N2 O1 Si2 [Cmc21], V_Si center, charge -3, spin 1/2, about C1 symmetry, nucleus: N with 2 Si at 1.63 Å, 3.0 Å from the atom with the most spin by HSE06 → atomic p spin population ρp (PAW sphere) 0.022 electrons
Ir [Fm-3m], hop of a single Ta impurity into an adjacent Ir vacancy, migration path of 2.72 Å, initial-to-final site vector (0, 0.5, 0.5) in crystal coordinates by PBEsol + a wind-force scattering model (remark: the same calculation in r2SCAN missed its lab check; its sign is often wrong in transition metals) → electron-wind coefficient K = Z*_wind ρ for current along the jump (negative for a push along the electron flow) 122 μΩ·cm
formation of the MoCl2⁻ product ion from gas-phase MoCl2(OH)⁻ by OH loss by ωB97M-V//ωB97X-D3(BJ) (remark: not checked against measurements) → D(0 K) 3.74 eV
amorphous In-Ga-Zn oxide (In:Ga:Zn = 1:1:4), Zn atom (bonded to 5 O; 3.82 Å from the defect) at an O vacancy (charge 0; the missing O was bonded to 2 Ga and 1 Zn; nearest metals Ga at 1.4 Å, Ga at 1.6 Å, Zn at 1.7 Å, Ga at 3.1 Å and Ga at 3.5 Å) by r2SCAN (remark: such values missed their lab check; a learned potential made the glass) → ⁶⁷Zn quadrupolar coupling constant C_Q 29.1 MHz, η (EFG) 0.88
α-Al, Pt_Al center by PBEsol (remark: this method missed its lab check) → relaxation volume -6.9 Å^3, dE_f/dε for biaxial strain in the (111) plane, tension positive 39 meV/%, dE_f/dε (uniaxial stress ∥ [100], tensile ε > 0) 11 meV/%
amorphous multicomponent oxide with In, Ga and Zn cations in a mole ratio of 1:1:2, In atom (bonded to 6 O; 3.62 Å from the defect) at interstitial H (charge -1; as H on metal; nearest metals In at 1.8 Å, In at 2.0 Å, In at 2.9 Å, Zn at 3.0 Å and Zn at 3.0 Å) by HSE06 on r2SCAN geometries (remark: such values missed their lab check, which had only other elements; a learned potential made the glass; usually not the lowest form at this charge; includes a lasting rearrangement of the glass; the sign means little, as η is near 1) → ¹¹⁵In quadrupolar coupling constant C_Q -388 MHz
uncovered (111) face of rhodium, N atom (bonded to 2 C and Si) of intact adsorbed SiH(NMe2)3, coverage = 1.01/nm2 by r2SCAN ΔSCF on r2SCAN+rVV10 geometries (remark: its lab check passed, but had no case like this; partly dissociated, with a bond stretched by over 18%; at best metastable, as a reacted form is lower) → EB(N 1s) (EF = 0, calibrated to one experimental line) 397.86 eV
Ta substitution for Ti at the (011) TB of C54 TiSi2, one impurity atom per 1.13 nm², a being the shortest cell edge and c the longest by RPBE (remark: not checked against measurements) → solute-induced change in the work of separation per solute atom in the Rice-Wang model, lowest-energy site on either fracture surface (negative = embrittling) -0.05 eV